Computed values

- RbTlCdSe2 in No. 12, As(Se) defect (3-fold site), 1/12 substitution: HISS (remark: doubtful) calculated largest Eg near the Fermi energy 1.116 eV
- Zn3S2Se in No. 4: DD-r2SCANH calculated largest Eg near the Fermi energy 3.471 eV, calculated energy gap between occupied and unoccupied states 3.471 eV
- Ga2Al2AsSb3 in No. 25, Sb(As)^{×} defect, 32-atom supercell: LDA calculated largest Eg near the Fermi energy 0.237 eV, calculated energy gap between occupied and unoccupied states 0.237 eV
- SnSb2Te4 in R-3m, Ir substituting for Sb, 1 in 8: HSE06 calculated largest Eg near the Fermi energy 0.488 eV, calculated energy gap between occupied and unoccupied states 0.488 eV